First-principles data

- tetragonal Co<sub>8</sub>Ga in I4/mmm, No. 139: HSE06 net spin moment 1.56 Bohr magnetons per atom
- tetragonal Mn<sub>5</sub>RuFe<sub>4</sub> in P4/mmm, No. 123: PBEsol net spin moment 1.49 Bohr magnetons per atom
- trigonal KCdCrBr<sub>6</sub> in P312, No. 149, -0.5% (0001) biaxial strain: r²SCAN net spin moment 0.33 Bohr magnetons per atom
- tetragonal CsMnSb in P4/nmm, No. 129: vdW-DF-C09 net spin moment 0.00 Bohr magnetons per atom
- tetragonal TiCu<sub>2</sub>Al in P4/mmm, No. 123, ordered, space group P4/mmm, 33% unlike pairs: PBEsol net spin moment 0.17 Bohr magnetons per atom
- EuMgSb in I4/mmm: HSE06 net spin moment 2.36 Bohr magnetons per atom
- AgMnTiSe4 in C2/m, on the lattice of AgMnTiS4: HSE06 net spin moment 0.00 Bohr magnetons per atom
- Nb2CrB6 in P6/mmm, on the lattice of V2CrB6: r²SCAN+SOC net spin moment 0.18 Bohr magnetons per atom
- trigonal Mn<sub>2</sub>Ga<sub>3</sub> in P-3m1, No. 164, -3.6% biaxial (0001) strain at constant perpendicular cell length: v2-sregTM net spin moment 0.66 Bohr magnetons per atom
- trigonal VPt<sub>4</sub>S<sub>3</sub>Se<sub>7</sub> in P3m1, No. 156: rev-vdW-DF2 net spin moment 0.08 Bohr magnetons per atom
- trigonal Mn<sub>2</sub>Rh<sub>3</sub>Bi in P-3m1, No. 164: PBEsol net spin moment 1.54 Bohr magnetons per atom
- gillespite-type SrCrSi<sub>4</sub>O<sub>10</sub>: r²SCAN net spin moment 0.25 Bohr magnetons per atom
- rhombohedral FeNiF<sub>6</sub> in R-3, No. 148, with the lattice vectors of FePdF<sub>6</sub>: PBEsol (remark: doubtful: the cells may be in different spin or electronic states, so their differences needn't come from the stated change) net spin moment 0.75 Bohr magnetons per atom
- tetragonal CrGeAl<sub>2</sub> in I4/mmm, No. 139: r²SCAN net spin moment 0.00 Bohr magnetons per atom
- rhombohedral PdMnO<sub>2</sub> in R-3m, No. 166: r²SCAN net spin moment 0.96 Bohr magnetons per atom
- cubic MnNi<sub>7</sub> in Fm-3m, No. 225: PBEsol+SOC net spin moment 0.96 Bohr magnetons per atom